Simulation summary

Calculations on a neutral Zn vacancy in Cu2ZnSiTeSe3 (space group Cm) with r²SCAN yield a change of the net moment by a vacancy of 0.00 μB. With r²SCAN, we obtain for RuGa$_{3}$(111) surface (space group P4$_{2}$/mnm, tetragonal) a work function of 4.36 eV.